{"compound": "the gas-phase dissociative electron attachment e⁻ + Ru(vtms)(CO)3 → Ru(vtms)(CO)2⁻ + CO", "system": "vtms: vinyltrimethylsilane", "method": "PBE0-D3(BJ)//ωB97X-D3(BJ)", "remark": "not checked against measurements", "thermochemical threshold energy at 0 K [eV]": -0.05}
{"compound": "dissociative electron attachment to gas-phase TiCl4(PH3) yielding TiCl3(PH3)⁻ + Cl", "method": "CCSD(T)//ωB97X-D3(BJ)", "remark": "not checked against measurements; a large triples correction", "thermochemical threshold energy at 0 K [eV]": 1.64}
{"compound": "gas-phase dissociative ionization e⁻ + Hdmae → NMe2⁺ (rearranged) + CH2CH2OH + 2 e⁻", "system": "parent molecule: 2-dimethylaminoethanol", "method": "r2SCAN-D4//ωB97X-D3(BJ)", "thermochemical threshold energy at 0 K [eV]": 8.98}
{"compound": "the gas-phase ion-pair formation e⁻ + GaMe2(tBu) → GaMe(tBu)⁺ + CH3⁻ + e⁻", "method": "CCSD(T)//ωB97X-D3(BJ)", "remark": "not checked against measurements", "thermochemical threshold energy at 0 K [eV]": 8.94}
{"compound": "gas-phase dissociative electron attachment e⁻ + SeMe(NEt2) → Se(NEt2)⁻ + CH3", "method": "PBE0-D3(BJ)//ωB97X-D3(BJ)", "remark": "not checked against measurements", "thermochemical threshold energy at 0 K [eV]": 0.76}
{"compound": "gas-phase ion-pair formation e⁻ + B(OEt)3 → B(OEt)2⁺ + OEt⁻ + e⁻", "method": "CCSD(T)//ωB97X-D3(BJ)", "remark": "not checked against measurements", "thermochemical threshold energy at 0 K [eV]": 9.92}
{"compound": "the gas-phase dissociative ionization e⁻ + GaH(NMe2) → GaH + NMe2⁺ (rearranged) + 2 e⁻", "method": "PBE0-D3(BJ)//ωB97X-D3(BJ)", "remark": "not checked against measurements", "thermochemical threshold energy at 0 K [eV]": 7.51}
{"compound": "dissociative ionization of gaseous Mn(O2CH)2 by electron impact to give Mn(O2CH), rearranged O2CH⁺ and 2 outgoing electrons", "method": "CCSD(T)//ωB97X-D3(BJ)", "remark": "not checked against measurements", "thermochemical threshold energy at 0 K [eV]": 12.53}
{"compound": "gas-phase dissociative electron attachment e⁻ + YEt2(NH2) → YEt(NH2)⁻ + C2H5", "method": "B2GP-PLYP-D3(BJ)//ωB97X-D3(BJ)", "remark": "not checked against measurements", "thermochemical threshold energy at 0 K [eV]": 1.85}
{"compound": "gas-phase dissociative ionization e⁻ + LaCl2(NEt2) → LaCl2⁺ + NEt2 + 2 e⁻", "method": "ωB97M-V//ωB97X-D3(BJ)", "remark": "not checked against measurements", "thermochemical threshold energy at 0 K [eV]": 9.65}
{"compound": "gas-phase ion-pair formation e⁻ + 4-MeOC6H4NH2 → C7H8NO⁺ (SMILES COc1ccc([NH])cc1) + H⁻ + e⁻", "system": "parent molecule: 4-methoxyaniline", "method": "CCSD(T)//ωB97X-D3(BJ)", "remark": "not checked against measurements", "thermochemical threshold energy at 0 K [eV]": 10.00}
{"compound": "formation of the CO⁺/FeI2(CO)⁻ ion pair in electron collisions with free FeI2(CO)2 molecules", "method": "CCSD(T)//ωB97X-D3(BJ)", "remark": "not checked against measurements; a ground state's spin is unsure", "thermochemical threshold energy at 0 K [eV]": 11.79}
{"compound": "the gas-phase dissociative electron attachment e⁻ + YH(NMe2)2 → YH(NMe2) + NMe2⁻", "method": "r2SCAN-D4//ωB97X-D3(BJ)", "remark": "not checked against measurements", "thermochemical threshold energy at 0 K [eV]": 3.08}
{"compound": "gas-phase dissociative ionization e⁻ + Y(NH2)(OEt)2 → Y(OEt)2⁺ + NH2 + 2 e⁻", "method": "CCSD(T)//ωB97X-D3(BJ)", "remark": "not checked against measurements", "thermochemical threshold energy at 0 K [eV]": 9.46}
{"compound": "gas-phase dissociative ionization e⁻ + PCl2(NEt2) → PCl2 + NEt2⁺ (rearranged) + 2 e⁻", "method": "CCSD(T)//ωB97X-D3(BJ)", "remark": "not checked against measurements", "thermochemical threshold energy at 0 K [eV]": 8.27}
{"compound": "the gas-phase dissociative electron attachment e⁻ + As(OH)(OiPr)2 → As(OiPr)2 + OH⁻", "method": "PBE0-D3(BJ)//ωB97X-D3(BJ)", "remark": "not checked against measurements", "thermochemical threshold energy at 0 K [eV]": 2.18}
{"compound": "formation of the CO⁺/Cr(CO)4(NH3)⁻ ion pair in electron collisions with free Cr(CO)5(NH3) molecules", "method": "r2SCAN-D4//ωB97X-D3(BJ)", "remark": "not checked against measurements", "thermochemical threshold energy at 0 K [eV]": 14.16}
{"compound": "gas-phase dissociative electron attachment e⁻ + Sn(OH)(iPr-amd) → Sn(OH)⁻ + iPr-amd", "system": "iPr-amd: N,N'-diisopropylacetamidinato", "method": "ωB97M-V//ωB97X-D3(BJ)", "remark": "not checked against measurements", "thermochemical threshold energy at 0 K [eV]": 2.78}
{"compound": "gas-phase dissociative electron attachment e⁻ + VCl3(OtBu) → VCl2(OtBu)⁻ + Cl", "method": "r2SCAN-D4//ωB97X-D3(BJ)", "remark": "not checked against measurements", "thermochemical threshold energy at 0 K [eV]": 1.76}
{"compound": "gas-phase dissociative electron attachment e⁻ + SiMe3(nBu) → SiMe3 + nBu⁻", "method": "CCSD(T)//ωB97X-D3(BJ)", "remark": "not checked against measurements", "thermochemical threshold energy at 0 K [eV]": 3.83}
{"compound": "gas-phase dissociative ionization e⁻ + Hf(SiH3)(NMe2)3 → Hf(SiH3)(NMe2)2⁺ + NMe2 + 2 e⁻", "method": "r2SCAN-D4//ωB97X-D3(BJ)", "remark": "not checked against measurements", "thermochemical threshold energy at 0 K [eV]": 9.89}
{"compound": "gas-phase ion-pair formation e⁻ + Co(EtCp)H → CoH⁺ + EtCp⁻ + e⁻", "method": "CCSD(T)//ωB97X-D3(BJ)", "remark": "not checked against measurements", "thermochemical threshold energy at 0 K [eV]": 9.83}
{"compound": "gas-phase ion-pair formation e⁻ + MoCl3(NCMe)2 → MoCl3(NCMe)⁻ (rearranged) + MeCN⁺ + e⁻", "system": "NCMe: acetonitrile", "method": "PBE0-D3(BJ)//ωB97X-D3(BJ)", "remark": "not checked against measurements", "thermochemical threshold energy at 0 K [eV]": 10.34}
{"compound": "the gas-phase dissociative electron attachment e⁻ + Te(OH)(OtBu) → Te(OtBu)⁻ + OH", "method": "CCSD(T)//ωB97X-D3(BJ)", "remark": "not checked against measurements", "thermochemical threshold energy at 0 K [eV]": 1.05}
{"compound": "gas-phase ion-pair formation e⁻ + Ti(SiMe3)(OMe)3 → Ti(OMe)3⁺ + SiMe3⁻ + e⁻", "method": "r2SCAN-D4//ωB97X-D3(BJ)", "remark": "not checked against measurements", "thermochemical threshold energy at 0 K [eV]": 7.73}
{"compound": "gas-phase dissociative ionization e⁻ + ScCp2(SH) → ScCp2⁺ + SH + 2 e⁻", "method": "r2SCAN-D4//ωB97X-D3(BJ)", "remark": "not checked against measurements", "thermochemical threshold energy at 0 K [eV]": 9.01}
{"compound": "gas-phase ion-pair formation e⁻ + PtHMe(cod) → PtH(cod)⁺ + CH3⁻ + e⁻", "system": "cod: 1,5-cyclooctadiene", "method": "ωB97M-V//ωB97X-D3(BJ)", "remark": "not checked against measurements", "thermochemical threshold energy at 0 K [eV]": 9.12}
{"compound": "gas-phase dissociative electron attachment e⁻ + LaH(tBu)2 → La(tBu)2 + H⁻", "method": "B2GP-PLYP-D3(BJ)//ωB97X-D3(BJ)", "remark": "not checked against measurements", "thermochemical threshold energy at 0 K [eV]": 2.30}
{"compound": "gas-phase ion-pair formation e⁻ + Pt(OH)(dmap) → Pt(dmap)⁺ + OH⁻ + e⁻", "system": "dmap: 1-dimethylamino-2-propoxo", "method": "PBE0-D3(BJ)//ωB97X-D3(BJ)", "remark": "not checked against measurements", "thermochemical threshold energy at 0 K [eV]": 8.65}
{"compound": "the gas-phase dissociative ionization e⁻ + MgCp(OtBu) → Mg(OtBu)⁺ (rearranged) + Cp + 2 e⁻", "method": "r2SCAN-D4//ωB97X-D3(BJ)", "remark": "not checked against measurements", "thermochemical threshold energy at 0 K [eV]": 10.46}
{"compound": "the gas-phase ion-pair formation e⁻ + Co(acac)(C4H6) → Co(C4H6)⁺ + acac⁻ + e⁻", "system": "acac: acetylacetonato, ligand: butadiene", "method": "r2SCAN-D4//ωB97X-D3(BJ)", "remark": "not checked against measurements", "thermochemical threshold energy at 0 K [eV]": 8.37}
{"compound": "gas-phase dissociative electron attachment e⁻ + Ge(dmae)2 → Ge(dmae) + dmae⁻", "system": "dmae: 2-dimethylaminoethoxo", "method": "r2SCAN-D4//ωB97X-D3(BJ)", "remark": "not checked against measurements", "thermochemical threshold energy at 0 K [eV]": 2.23}